Calculated properties

Crystal, Space group, System, Method, E_form [eV/atom]
Ga3BiO6, Pbcm, no spin, r2SCAN+U+rVV10, -1.97
GeW2O7, P-1, -, DFT-r2SCAN, -2.07
CaSnC2O6, P2_1/c, -, r2SCAN+rVV10, -1.96
AlGe5, Imm2, -, DFT-r2SCAN, 0.07
RhPt3O5, Pm, -, DFT-r2SCAN, -0.59
Pd9Co3Te8, C2, -, DFT-r2SCAN, -0.25
Hg4SiO4, P-1, -, r2SCAN+rVV10, -1.23
GaZn3N3, Cmc2_1, -, DFT-r2SCAN, -0.13
Ga5Cu2O2N, Cc, -, DFT-r2SCAN, -0.83
BiSc2Se5, C2/m, -, r2SCAN+rVV10, -1.32
Ta6ScGe, P4/nmm, -, DFT-r2SCAN, -0.17
SnBiBaF7, P-1, -, DFT-r2SCAN, -3.05